Computed values

PdNiSn2 in Pmn21 | PET-OMat-S (machine-learned potential) | bulk modulus: 99 GPa
MnRh in Pm-3m | PBEsol | bulk modulus: 207 GPa